Calculated properties

HISS predicts that O interstitial near SiO2 on polar-face 4H-SiC (SiO2/4H-SiC interface 1 (Si face, (0001)), 7.2 Å into the 4H-SiC, bonded to 1 C and 2 Si for q = +2, to 4 Si for q = -2) (remark: one site in one model; one charge is only metastable; its depth differs with its charge; the same calculation in HSE06 missed its lab check) has a (+2/+1) charge transition level above the VBM of 4H-SiC of -0.13 eV.